Computed values

crystal	space group	case	method	Fe–P distance to the 4 nearest P neighbors [Å]	k_stretch(Fe–P) for the 4 nearest P atoms [eV/Å²]
cubic InP	F-43m, No. 216	Fe replacing In, charge q = 0, 2S = 5	DFT-PBEsol	2.32	4.8